1. oxygen vacancy (V_O) in amorphous indium zinc oxide with In:Zn = 1:3, S6 (153-atom structural model): HSE06 (remark: a learned potential made the glass; not checked against measurements; the RPA puts such levels lower in energy) E_C − ε(+2/0) with each charge state at its lowest-energy site -0.56 eV
2. wurtzite AlN alloyed with B at 8.33% of cation sites, with B filling contiguous (0001) planes in turn, no external stress, supercell composition Al44B4N48: r²SCAN+rVV10 (remark: this method missed its lab check) electromechanical coupling coefficient k_t² 6.5 %
3. isolated neutral Si–Pd atom pair, zero of energy at infinitely separated atoms, lowest electronic state obtained: scalar-relativistic ωB97M-V (remark: not checked against measurements) V(r = 0.5 Å) 1202.9 eV, V(r = 0.6 Å) 686.5 eV, V(r = 0.7 Å) 417.5 eV, V(r = 0.8 Å) 262.2 eV, V(r = 0.9 Å) 162.7 eV, V(r = 1 Å) 98.78 eV
4. amorphous InGaZnO_x (In/Ga/Zn molar ratio 1/3/6), O atom (bonded to 2 In and 2 Zn; 2.76 Å from the defect) at an O vacancy (charge +2; the missing O was bonded to 1 In and 2 Zn; nearest metals In at 2.3 Å, Zn at 2.6 Å, Zn at 2.9 Å, Zn at 2.9 Å and Zn at 3.1 Å): HSE06 on r²SCAN geometries (remark: such values missed their lab check; a learned potential made the glass) ¹⁷O C_Q -4.61 MHz
5. TiCl4 adsorbed on hydroxylated α-Al2O3(0001), with 15.3 bridging OH per nm², coverage 0.73 per nm², intact: r²SCAN+rVV10 net atoms-in-molecules (Bader) charge on the adsorbate -0.21 e, VL shift upon adsorption 1.96 eV
6. the intermediate in the aqueous cleavage of the Si-O bond of Si(OH)3-OSi(OH)3 (a cluster model of SiO2) by water, 1 further explicit water, in pure water, associative path; at this point: adduct: ωB97M-V/SMD//B3LYP-D4 Wiberg bond index (WBI) for the Si-O bond to the departing group 0.65, intrinsic atomic orbital (IAO) charge on the Si center 1.89 e, partial charge on the leaving oxygen from intrinsic atomic orbital analysis -1.03 e
7. α-cristobalite SiO2(101) with 4.9 single silanols per nm², etch step (*NH)(*O)2SiF + CH3F(g) → (*NH)(*O)SiF2 + *OCH3 (CH3F breaking the Si-O back bond; NH in place of one of the site's O neighbours), 1.63 nm² cell: r²SCAN+rVV10 r(Si–F) (newly formed bond, product) 1.60 Å, r(O–C) (newly formed bond, product) 1.44 Å
8. 4H-SiC (space group No. 186), Au in an interstitial position (Au_i), net spin moment: 0 μB for charge +1, 1 μB for charge 0, metastable defect configuration for charge +1: r2SCAN (remark: one charge is never the lowest (negative U); such values missed their lab check) spectral width of the emission at T = 0 K (h⁺ capture, initial q = 0) 0.32 eV
9. interstitial H in amorphous In-Ga-Zn oxide (In:Ga:Zn = 1:1:2), Fermi level at the conduction band minimum, against ½H2: HSE06 (relaxed in HSE06) (remark: a learned potential made the glass; the activation energy is too high, to judge by measurements) standard deviation across samples of the minimum formation energy plus long-range diffusion barrier, charge +1 0.06 eV
10. gas-phase dissociative ionization e⁻ + Sn(tBu)(NMe2) → Sn(tBu)⁺ + NMe2 + 2 e⁻: PBE0-D3(BJ)//ωB97X-D3(BJ) (remark: not checked against measurements) thermochemical reaction threshold ΔE(0 K) 9.02 eV
11. diamond-cubic Ge (space group Fd-3m), interstitial F next to interstitial O, at the measured lattice, charge +1, atom: F with 2 Ge at 1.88 to 1.99 Å, part of the defect: PBEsol ΔSCF on r²SCAN geometries (remark: such values missed their lab check, which had only other elements; one k-point can split like atoms by about 0.3 eV) F 1s core-level shift with respect to the fluorine interstitial in the -1 charge state 3.43 eV
12. the transition state of the gas-phase oxidative addition CuCp + NH3 → CuH(NH2)Cp, triplet path: ωB97X-D3(BJ) magnitude of the imaginary wavenumber 1479 cm⁻¹, Hirshfeld charge of the first reactant fragment 0.22 e, fragment spin population of reactant 1 1.21